HSE06-D3(BJ)//r²SCAN+rVV10 predicts that the etch step (*Ge)GeF3 + HF(g) → *GeH + GeF4(g) (HF breaking the last Ge-Ge back bond; once the site has reacted with 2 HF) on Ge(111), with one H on each top Ge atom (1.25 nm² cell) (remark: not checked against measurements; may include the relief of strain in an etched pit; other bonds change too; the product probably lies well above its usual form) has an E(separated products) − E(separated reactants) of 1.41 eV.